{"formula": "Ti₂RhIrAs₂", "sg": "Pm", "case": "193Ir Mössbauer spectroscopy", "xc": "r2SCAN", "mean isomer shift against Ir metal [mm/s]": 0.60}
{"formula": "YAtBr₂", "sg": "C2/m", "xc": "r2SCAN+rVV10", "hole density of states mass [m_e]": 4.2, "effective density of valence states at 300 K [per cm³]": 2.2e+20, "distance to the next valence band [eV]": 0.03}
{"formula": "Mn6Co5Ni", "sg": "Immm", "xc": "r2SCAN", "states at the Fermi level [per eV per atom]": 0.68}
{"formula": "nickel metaphosphate", "sg": "C2/c", "xc": "r2SCAN+U", "distance to the next valence band of its spin [eV]": 0.03}